AgPaF6 (P42/m); DFT-r2SCAN; magnetic moment 0.00 μB/atom